Simulation summary

- Mg2NbIn (P4/mmm), Cd substituting for In, 1 in 8: LDA (remark: doubtful: it includes the strain energy of another functional's geometry) substitution energy E_sub 0.3 eV
- VTa4NbC6 (P3m1), Mn atom occupying a vanadium lattice site, 1 in 4: PBEsol substitution energy E_sub 1.9 eV
- In4Ga3As3Sb4 (P1), Te atom occupying an As lattice site (next to 4 In), 1 in 6: r²SCAN+D3(BJ) (remark: doubtful) substitution energy E_sub 0.4 eV
- Cu2CdSiS2Te2 (C2), Br atom occupying a Te lattice site, 1 in 8: PET-OMAD-S+D3(BJ) (machine-learned potential) substitution energy E_sub 0.0 eV